Computed values

Al3Hf [I4/mmm, No. 139], freestanding 2.96 nm thick membrane with (101) surface orientation, made, D0_22, 33-layer slab, both surfaces Al-terminated, cleavage plane 0.90 Å above the next Al plane, T = 300 K, transport along [010], atomic-sphere projection
functional: r2SCAN
remark: partly reconstructed from the ideal cut
fraction of the ballistic conductance carried by layer 13 from the top (Al): 1.1 %
fraction of the ballistic conductance carried by layer 14 from the top (Al): 1.0 %
fraction of the ballistic conductance carried by layer 15 from the top (Hf): 9.4 %
fraction of the ballistic conductance carried by layer 16 from the top (Al): 0.9 %
fraction of the ballistic conductance carried by layer 17 from the top (Al): 1.1 %

RuAl [Pm-3m, No. 221], freestanding 1.12 nm thick membrane with (111) surface orientation, made, conduction along [10-1] at 300 K, decomposed by atomic-sphere projection, ordered array of 6.5 oxygen adatoms per nm² on the upper face of 13 atomic layers ending in aluminum on both sides
functional: r2SCAN
relative contribution of adsorbed oxygen to the ballistic conductance: 5.3 %
fraction of the ballistic conductance carried by layer 1 from the top (Al): 1.1 %
fraction of the ballistic conductance carried by layer 2 from the top (Ru): 17.2 %
fraction of the ballistic conductance carried by layer 3 from the top (Al): 0.7 %
fraction of the ballistic conductance carried by layer 4 from the top (Ru): 12.9 %
fraction of the ballistic conductance carried by layer 5 from the top (Al): 0.2 %